DFT results

We ran PBE on Sc2In2AlGaN6 (Pmm2) (1 + 1 superlattice) and found that its directional harmonic mean hole mass ⟨1/m_h*⟩⁻¹ is 0.542 m_e.
We ran PBE on orthorhombic ordered ScTa₀.₅Nb₀.₅O₄ (Pmma) (m/n superlattice, m = 2, n = 2) and found that its directional harmonic mean hole mass ⟨1/m_h*⟩⁻¹ is 2.205 m_e.
When Ge4SSe3 (Pm) is calculated with GLLB-SC, the directional harmonic mean hole mass ⟨1/m_h*⟩⁻¹ is 0.607 m_e.
We ran PBE+D3(BJ) on monoclinic tin tetrachloride (P2/c) (remark: doubtful) and found that its directional harmonic mean hole mass ⟨1/m_h*⟩⁻¹ is 2.022 m_e.
We ran PBEsol on Ga3P2As (Cm) and found that its directional harmonic mean hole mass ⟨1/m_h*⟩⁻¹ is 0.195 m_e.
When hexagonal PbMgSe₂ (P6₃mc) is calculated with MS2, the directional harmonic mean hole mass ⟨1/m_h*⟩⁻¹ is 0.560 m_e.
We ran LAK on rhombohedral Bi₂ScAlO₆ (R3) (m/n superlattice, m = 1, n = 1) (remark: doubtful) and found that its directional harmonic mean hole mass ⟨1/m_h*⟩⁻¹ is 2.005 m_e.
We ran PBE on rock-salt NaCl (Fm-3m) and found that its directional harmonic mean hole mass ⟨1/m_h*⟩⁻¹ is 1.276 m_e.